First-principles data

PBEsol on HSE06 geometries predicts that Bi on Si's site next to Te on Si's site in diamond cubic Si [Fd-3m] (charge 0, spin 1/2, about C3v symmetry, nucleus: Si with 4 Si at 2.35 to 2.36 Å, 3.87 Å from the atom with the most spin, mean of 3 alike) (remark: probably depends on the cell's size) has a spin density integrated over the atom's Voronoi cell of 0.011 electrons.

DD-PBE0 on HSE06 geometries gives the La–Al complex (La_Hf–Al_Hf) in m-hafnium oxide (charge -1, spin 1/2, about C1 symmetry, nucleus: Hf with 7 O at 2.02 to 2.32 Å, 2.13 Å from the atom with the most spin) (remark: this charge is never the stable one) a spin density integrated over the atom's Voronoi cell of -0.016 electrons.

r2SCAN on HSE06 geometries gives a Mo dopant on a Si site (Mo_Si) in zincblende silicon carbide (3C polytype, charge +1, spin 1/2, about D2d symmetry, nucleus: Si with 4 C at 1.87 to 1.90 Å, 3.13 Å from the atom with the most spin, mean of 8 alike) a spin density integrated over the atom's Voronoi cell of 0.016 electrons.

HSE06 hybrid DFT predicts that the O–B complex (O_As–B_Ga) in cubic gallium arsenide (charge 0, spin 1/2, about C3v symmetry, nucleus: Ga with 4 As at 2.46 Å, 7.62 Å from the atom with the most spin, mean of 3 alike) (remark: this charge is never the stable one) has a spin density integrated over the atom's Voronoi cell of 0.005 electrons, an atomic s spin population ρ_s (PAW sphere) of 0.002 electrons, a p-orbital spin population in the atom's PAW sphere of 0.002 electrons and a d-projected spin magnetization within the atom's PAW sphere of 0.001 electrons.

HSE06 hybrid DFT predicts that the Hf–F complex (Hf_Zr–F_O) in monoclinic zirconia [P2_1/c, #14] (charge 0, spin 1/2, on the O site with 3 Zr at a mean 2.09 Å, about C1 symmetry, nucleus: Zr with 6 O at 2.12 to 2.26 Å and 1 F at 2.23 Å, with the most spin) has a spin density integrated over the atom's Voronoi cell of 0.404 electrons, an atomic s spin population ρ_s (PAW sphere) of 0.031 electrons, a p-orbital spin population in the atom's PAW sphere of -0.001 electrons, a d-projected spin magnetization within the atom's PAW sphere of 0.307 electrons and an atomic f spin population ρ_f (PAW sphere) of 0.001 electrons.

DD-PBE0 on HSE06 geometries gives the N–La complex (N_O–La_Hf) in HfZrO4 (HZO) [Pc, #7] (polar orthorhombic phase, Hf and Zr in alternate (001) planes, charge +1, spin 1/2, on the O site with 2 Hf and 2 Zr at a mean 2.19 Å, about C1 symmetry, nucleus: La with 7 O at 2.27 to 2.77 Å and 1 N at 2.64 Å, part of the defect, 2.64 Å from the atom with the most spin) (remark: this charge is never the stable one) a spin density integrated over the atom's Voronoi cell of 0.003 electrons.

HSE06 hybrid DFT predicts that a Pd dopant on a Ti site (Pd_Ti) in rutile titanium dioxide (charge +1, spin 1/2, about C1 symmetry, nucleus: Ti with 6 O at 1.89 to 2.04 Å, 4.57 Å from the atom with the most spin) (remark: a lower, rearranged state exists) has a spin density integrated over the atom's Voronoi cell of 0.000 electrons.

r2SCAN on HSE06 geometries gives a Cd dopant on a Si site (Cd_Si) in α-quartz silica (charge -1, spin 1/2, about C1 symmetry, nucleus: Si with 4 O at 1.60 to 1.62 Å, 3.51 Å from the atom with the most spin) a spin density integrated over the atom's Voronoi cell of 0.000 electrons.

PBEsol on HSE06 geometries predicts that the Si–O complex (Si_Ga–O_P) in cubic gallium phosphide (charge -1, spin 1/2, about C1 symmetry, nucleus: Ga with 4 P at 2.37 to 2.39 Å, 4.25 Å from the atom with the most spin) (remark: this charge is never the stable one) has a spin density integrated over the atom's Voronoi cell of 0.026 electrons.

DD-PBE0 on HSE06 geometries gives Co on Al's site in alpha-Al2O3 [R-3c] (charge +1, spin 1/2, about C3 symmetry, nucleus: Al with 6 O at 1.84 to 1.98 Å, 2.8 Å from the atom with the most spin, mean of 3 alike) a spin density integrated over the atom's Voronoi cell of 0.001 electrons.

r2SCAN on HSE06 geometries gives a Zn dopant on a Sn site (Zn_Sn) in tetragonal rutile tin dioxide (charge -1, spin 1/2, about Cs symmetry, nucleus: Sn with 6 O at 2.00 to 2.13 Å, 2.13 Å from the atom with the most spin) a spin density integrated over the atom's Voronoi cell of -0.007 electrons.